First-principles data

According to RPBE + dilute-defect thermodynamics, Rh2Si in Pnma (0.2 at.% excess Rh) (remark: the same calculation in r2SCAN missed its lab check on diffusion in compounds; a lower path may exist) has an E_a = E_f + E_m for diffusion along [100] mediated by Rh antisite-vacancy pairs at 300 °C, effective value of 2.75 eV and an effective activation energy for divacancy-mediated diffusion along the a axis at 300 °C (formation + migration) of 3.32 eV.